Calculated properties

| Crystal | Case | Method | Remark | Lower limit of log10 of the uptake-rate ratio Ru(0001)/SiO2 at 350 °C | Upper estimate of log10 of the uptake rate on Ru(0001) relative to SiO2 at 350 °C |
|---|---|---|---|---|---|
| bare Ru(0001) vs. a-SiO2 (4.1 OH/nm²) | initial uptake of triethylaluminium after the inhibitor aniline (100 Pa; a full layer wherever it stays), p_precursor = 10 Pa | transition-state theory on rev-vdW-DF2//r2SCAN+rVV10 (no better than guessing on published processes) | this method missed its lab check on sticking probabilities; first steps on ideal surfaces, not a film's selectivity; one patch of a glass that a learned potential made; the limits are for a further step that takes 1 s or no time; the slab has a lower form; this approach missed its lab check on selectivity; uptake on Ru(0001) is rough | -1.8 | 0.1 |